substitutional W on Si sites at the (112)[1-10] symmetric tilt grain boundary of C11b-WSi₂, substituting on the most compressed Si site, one antisite atom per 0.82 nm² | r²SCAN (remark: not checked against measurements) | segregation energy from a substitutional site in bulk WSi2 (negative if bound): -0.64 eV